Calculated properties

At the ωB97M(2) with measured sublimation enthalpies and rev-vdW-DF2's formation energy of the solid level, the reaction Mo(C6H6)2(g) + 2 SiH2I2(g) → MoSi2(s) + 6 C2H2(g) + 2 H2(g) + 4 I(g) (remark: the same calculation in ωB97M-V missed its lab check) shows a reaction enthalpy at 298 K of 16.88 eV.
According to ωB97M(2) with measured sublimation enthalpies and rev-vdW-DF2's formation energy of the solid, the reaction 3/2 [Cu(Me-amd)]2(g) + 4 Al(CH3)3(g) → Cu3Al(s) + 3 Al(Me-amd)(CH3)2(g) + 6 CH3(g) (Me-amd: N,N'-dimethylacetamidinate) (remark: the same calculation in ωB97M-V missed its lab check) has a reaction enthalpy at 298 K of 4.73 eV.